Computed values

Calculations on Sr5Sb3F in No. 140 with r²SCAN+rVV10 yield a C11 of 68.7 GPa, a C12 of 17.9 GPa, a C13 of 24.8 GPa, a C33 of 60.2 GPa, a C44 of 25.6 GPa and a C66 of 32.4 GPa.